HfGe2N4 in Pbam | r²SCAN | atomic volume: 12.2 Å³/atom
NiPd2O3 in C2/c | r2SCAN+U | atomic volume: 12.0 Å³/atom